A-site-ordered perovskite SrCu<sub>3</sub>Sn<sub>4</sub>O<sub>12</sub> (at 300 kelvin) was studied in r2SCAN, where its frequency below which heat is carried (50%) equals 68 cm-1 and its frequency below which heat is carried (90%) equals 182 cm-1. LiZn(CO<sub>3</sub>)(OH) (Pmn2<sub>1</sub>) (at 300 kelvin) was studied in r2SCAN, where its frequency below which heat is carried (50%) equals 66 cm-1 and its frequency below which heat is carried (90%) equals 162 cm-1. Mn<sub>2</sub>Fe(PO<sub>4</sub>)<sub>3</sub> (C2/c) (at 300 kelvin) was studied in r²SCAN+U, where its frequency below which heat is carried (50%) equals 68 cm-1. Within r²SCAN+U, FeH<sub>2</sub>P<sub>2</sub>O<sub>7</sub> (C2/c) (at 300 kelvin) is found to have a frequency below which heat is carried (50%) of 68 cm-1 and a frequency below which heat is carried (90%) of 174 cm-1. CaGe(SO<sub>4</sub>)<sub>3</sub> (R3c) (at 300 kelvin) was studied in r2SCAN, where its frequency below which heat is carried (90%) equals 234 cm-1. Within r2SCAN, BaSrMgWO<sub>6</sub> (F-43m) (at 300 kelvin) is found to have a frequency below which heat is carried (50%) of 125 cm-1 and a frequency below which heat is carried (90%) of 372 cm-1. Within r²SCAN+U, CrNb3(PO4)6 (R3) (at 300 K) is found to have a frequency below which heat is carried (50%) of 80 cm-1 and a frequency below which heat is carried (90%) of 255 cm-1. Within r2SCAN, Tl<sub>3</sub>PO<sub>4</sub> (P6<sub>3</sub>) (at 300 kelvin) is found to have a frequency below which heat is carried (90%) of 65 cm-1. C-type Sm<sub>2</sub>O<sub>3</sub> (at 600 kelvin) was studied in r2SCAN, where its frequency below which heat is carried (50%) equals 46 cm-1 and its frequency below which heat is carried (90%) equals 108 cm-1. KAlP<sub>4</sub>O<sub>12</sub> (C2/m) (at 600 kelvin) was studied in r2SCAN, where its frequency below which heat is carried (50%) equals 119 cm-1. GdCu<sub>3</sub>Fe<sub>4</sub>O<sub>12</sub> (Im-3) (at 600 kelvin) was studied in r²SCAN+U, where its frequency below which heat is carried (50%) equals 62 cm-1 and its frequency below which heat is carried (90%) equals 277 cm-1. Ca<sub>3</sub>Mo<sub>2</sub>Si<sub>3</sub>O<sub>12</sub> (Ia-3d) (at 300 kelvin) was studied in r²SCAN+U, where its frequency below which heat is carried (50%) equals 69 cm-1 and its frequency below which heat is carried (90%) equals 199 cm-1.